{"compound": "gaseous AsH2(OiPr)", "system": "name: isopropoxyarsine", "method": "binary-encounter-Bethe (BEB) theory on Hartree-Fock orbitals with an ωB97M-V threshold", "remark": "not checked against measurements", "Maxwellian electron-impact ionization rate coefficient at T_e = 2 eV [m³/s]": 2.6e-16, "Maxwellian electron-impact ionization rate coefficient at T_e = 3 eV [m³/s]": 2.3e-15, "Maxwellian electron-impact ionization rate coefficient at T_e = 5 eV [m³/s]": 1.6e-14, "Maxwellian electron-impact ionization rate coefficient at T_e = 10 eV [m³/s]": 8.9e-14}